crystal & symmetry & case & theory & remark & result \\
\hline
w-aluminum nitride & - & substitutional sulfur impurity at the nitrogen site (SN), net magnetization 0 μB (q = +1), 1 μB (q = 0) & HISS & such values missed their lab check & vertical photoionization energy (electron release from charge 0) 2.27 eV; vertical emission energy if radiative (hole capture at charge 0) 4.35 eV \\
HfZrO$_{4}$ (HZO) & Pc & oxygen divacancy (VO–VO), two O sites: 2 Hf + 2 Zr at d̄ = 2.19 Å, and 2 Hf + 2 Zr at d̄ = 2.19 Å, M = 1 μB (q = -1), 0 μB (q = -2), metastable at q = -2 & r²SCAN & one charge is never the lowest (negative U); such energies were too low in their lab check & vertical photoionization energy (electron release from charge -2) 0.75 eV \\
4H-SiC & P63mc & S on C's site next to interstitial N, on the hexagonal site of C, net spin 0 μB at charge +1 and 1 μB at charge 0, in a metastable form at charge 0 & HSE06 & one charge is never the lowest (negative U); such energies were too low in their lab check & vertical photoionization energy (electron release from charge 0) 0.80 eV; vertical emission energy if radiative (hole capture at charge 0) 2.34 eV \\
monoclinic HfO2 & P21/c & In on Hf's site next to interstitial H, net spin 1 μB at charge -1 and 0 μB at charge -2, in a metastable form at charge -2 & HISS & one charge is never the lowest (negative U); a lower electronic state was found; the pair isn't bound at some charges; such values missed their lab check & vertical photoionization energy (electron release from charge -2) 0.93 eV \\
beta-Ga2O3 & C2/m & Zn on Ga's site next to interstitial H, on the Ga site with 4 O neighbours at a mean 1.84 Å, net spin 1 μB at charge +1 and 0 μB at charge 0 & HSE06 & the host also self-traps holes; such energies were too low in their lab check & vertical photoionization energy (hole release from charge +1) 2.00 eV \\